Ba4CaO5 (R-3m) / r2SCAN+rVV10 / net magnetic moment: 0.00 μB per atom
LuCu5S4 (P2/m) / r2SCAN / volume: 16.5 Å³ per atom
U2Co2Sn (Pbam) / r2SCAN / bulk modulus: 97 GPa
KPdF3 (Pnma), transition: Néel / r2SCAN linear response, mean field / mean-field Néel temperature by linear response: 961 K